First-principles data

With DFT-LDA, we obtain for Ca2SrPBi (P4/mmm, no. 123) a C44 of 14.55 GPa, a Poisson's ratio νH in the Hill approximation of 0.257, a longitudinal wave velocity of the polycrystalline aggregate of 4.089 km/s, a vt (polycrystal) of 2.338 km/s and a Debye temperature derived from elastic moduli of 248.8 K.
With DFT (PBEsol), we obtain for GaAlN2 (P3m1) (-3.6% biaxial strain in the (0001) plane, other dimensions held) a calculated lowest direct band-gap energy E_dir of 2.873 eV.
Calculations on ordered Mg0.5Zn0.5O (Cmmm, no. 65) (+1.6% biaxial strain in the (001) plane) with DFT (PBE) yield an a of 7.994 angstrom, a unit-cell parameter b of 8.017 angstrom, a c lattice constant of 3.253 angstrom, a mass per unit volume of 3.877 g/cc, a mean nearest-neighbour distance of 1.977 angstrom and a min. O–1NN distance of 1.965 angstrom.
With r2SCAN meta-GGA, we obtain for ordered GeS0.5Te0.5 (Cm, no. 8) (+1% biaxial strain in the (001) plane) a CBM effective mass of 0.24 m₀.